Calculated properties

compound & symmetry & theory & remark & ω$_{max}$(Γ) [1/cm] \\
\hline
AgLaO2 & P63/mmc & DFT (r2SCAN) & without LO-TO splitting & 448 \\